First-principles data

When the (21̄0) surface of Ba₁₇HgCr₁₂S₃₆ [P1, No. 1] is calculated with DFT-r2SCAN, the surface energy is 0.58 J/m2.
When a germanium-on-aluminum substitution in GaAlSe₃ [Cc, No. 9] is calculated with the study of a defect in HSE06 (with r2SCAN+rVV10's lattice and size correction), the defect's acceptor level by HSE06, above the valence-band top is 1.52 eV, the defect's deepest level by HSE06, from the nearer band edge is 1.01 eV and the Ge's donor level below the conduction-band bottom, by HSE06 is 1.01 eV.
When Sn₃SbTe₂ [Pnma, No. 62] is calculated with r2SCAN+rVV10, the magnetic moment is 0.00 μB/atom.
We ran r2SCANh on La₂₄In₇SbO₄₈ [P1, No. 1] (no spin) and found that its formation energy is -3.22 eV/atom.
We ran DFT-r2SCAN on an interstitial oxygen atom in low-pressure magnesium boronitride (remark: may include the filling of a band) and found that its binding energy of one added O atom is -0.03 eV.
When SrCu₂Sb₂ [C2/m, No. 12] is calculated with DFT-r2SCAN, the density is 6.71 g/cm³, the energy above competing phases is -3 meV/atom, the cohesive energy is 3.44 eV/atom and the states at Fermi level is 0.21 per eV per atom.
When Y₄GeS₃ [I4/mmm, No. 139] is calculated with r2SCAN+rVV10, the density is 4.93 g/cm³, the energy above competing phases is -8 meV/atom, the cohesive energy is 5.91 eV/atom and the states at Fermi level is 0.30 per eV per atom.
We ran r2SCAN+U on K₄CoMo₃O₁₂ [P1̄, No. 2] and found that its density is 3.29 g/cm³ and its energy above competing phases is -1 meV/atom.
We ran DFT-r2SCAN on Mn₁₂Fe₁₇ [I4̄3m, No. 217] and found that its formation energy is 0.18 eV/atom.
We ran DFT-r2SCAN on UHf₄N₆ [Cmcm, No. 63] and found that its magnetic moment is 0.00 μB/atom.
When Sc₂Tc₃Si₄ [P2₁/c, No. 14] is calculated with r2SCAN, harmonic, the lowest optical phonon at Γ (negative if imaginary) by r2SCAN is -27 cm⁻¹, the highest phonon at Γ without the LO shift by r2SCAN is 451 cm⁻¹, the lowest phonon among the waves that double the cell (negative if imaginary) by r2SCAN is -66 cm⁻¹, the most imaginary phonon (negative, or 0 if there is none) by r2SCAN is -66 cm⁻¹ and the top of the phonon spectrum by r2SCAN is 451 cm⁻¹.
When Ca₄CeN₄ [C2/m, No. 12] is calculated with DFT-r2SCAN, the formation energy is -1.17 eV/atom.
When Th5GeSe4 [Immm] is calculated with r2SCAN+rVV10, the volume is 26.4 Å³/atom.
When a sodium-on-indium substitution in In₇AlAs₈ [F4̄3m, No. 216] is calculated with the study of a defect (r2SCAN+rVV10, against HSE06's band edges), the defect's formation energy in mid-gap, under the growth that favours it is 2.29 eV and the defect's formation energy in mid-gap on its cheapest site, under the growth that favours it is 2.29 eV.
We ran r2SCAN+rVV10 on CuCd₁₆Zn₁₆Te₃₂ [I4̄m2, No. 119] (no spin) and found that its formation energy is -0.47 eV/atom.
When Ba4Bi2O [I4/mmm] is calculated with DFT-r2SCAN, the magnetic moment is 0.00 μB/atom.